Calculated properties

- Se4SrY2 (Cmcm, No. 63): r2SCAN+rVV10 shifted to the HSE06 gap zero-frequency electronic refractive index 2.48, ion-clamped dielectric constant 6.15, index of refraction n for 589 nm light 2.68, zero-frequency electronic birefringence Δn(0) 0.029, optical birefringence at 589 nm 0.064, photon energy hν at the 1 per micron onset of direct absorption 2.45 eV
- Ag2GeMnS4 (Pna21, No. 33): r2SCAN shifted to the HSE06 gap zero-frequency electronic refractive index 2.44, ion-clamped dielectric constant 5.93, index of refraction n for 589 nm light 2.63, zero-frequency electronic birefringence Δn(0) 0.038, optical birefringence at 589 nm 0.039, photon energy hν at the 1 per micron onset of direct absorption 2.46 eV
- NaEuAsS4 (Ama2): r2SCAN shifted to the HSE06 gap zero-frequency electronic refractive index 2.49, ion-clamped dielectric constant 6.19, index of refraction n for 589 nm light 1.65, zero-frequency electronic birefringence Δn(0) 0.082, optical birefringence at 589 nm 0.188, photon energy hν at the 1 per micron onset of direct absorption 1.48 eV
- Br2NdO2Pr (P4mm, No. 99): r2SCAN+rVV10 shifted to the HSE06 gap zero-frequency electronic refractive index 2.08, ion-clamped dielectric constant 4.31, index of refraction n for 589 nm light 2.12, zero-frequency electronic birefringence Δn(0) 0.051, optical birefringence at 589 nm 0.053, Abbe number 35
- Br9CaCs3Ge2 (P-3m1, No. 164): r2SCAN+rVV10 shifted to the HSE06 gap zero-frequency electronic refractive index 2.08, ion-clamped dielectric constant 4.35, index of refraction n for 589 nm light 2.23, zero-frequency electronic birefringence Δn(0) 0.010, optical birefringence at 589 nm 0.017, Abbe number 8.0
- Mo2Se6W (P-6m2, No. 187): r2SCAN+rVV10 shifted to the HSE06 gap zero-frequency electronic refractive index 3.49, ion-clamped dielectric constant 12.1, index of refraction n for 589 nm light 4.21, zero-frequency electronic birefringence Δn(0) 0.751, optical birefringence at 589 nm 1.383, photon energy hν at the 1 per micron onset of direct absorption 1.87 eV
- ScCrAsO6 (P42nm): r2SCAN+U shifted to the HSE06 gap zero-frequency electronic refractive index 2.44, ion-clamped dielectric constant 5.93, index of refraction n for 589 nm light 2.88, zero-frequency electronic birefringence Δn(0) 0.003, optical birefringence at 589 nm 0.346, photon energy hν at the 1 per micron onset of direct absorption 1.68 eV
- F8K5Tl (I-4, No. 82): r2SCAN shifted to the HSE06 gap zero-frequency electronic refractive index 1.51, ion-clamped dielectric constant 2.29, index of refraction n for 589 nm light 1.53, zero-frequency electronic birefringence Δn(0) 0.004, optical birefringence at 589 nm 0.006, Abbe number 52